r2SCAN run on interstitial O at the Σ = 51 asymmetric grain boundary (1 -4 0)/(-10 -2 7) (48.9°) in bcc-Mo, site ranked 49 of 121 from the most stable by a learned potential, 0.81 solute atoms per nm² (remark: not checked against measurements) finished: E_seg relative to the most stable site in bulk Mo (negative if bound) = -1.92 eV